Simulation summary

orthorhombic CsLiSO<sub>4</sub> (cesium lithium sulfate) in Pnma, Mg substitutional on Li
functional: r2SCAN with HSE06 band edges
remark: The perfect crystal gains by a distortion that a defect or a carrier set off in another calculation, so it is probably unstable at 0 K, and these numbers are for the undistorted form
emission width at 300 K (hole capture at charge 0): 0.80 eV